First-principles data

formula; symmetry; case; theory; density of states within about 0.2 eV of the Fermi level [states/eV per atom]; energy relative to the unstrained cell [meV/atom]; mean in-plane stress, positive in tension [GPa]
Al4Ba; I4/mmm, tetragonal; +1.5% biaxial strain in the (001) plane; PBEsol; 0.301; 3.143; 1.371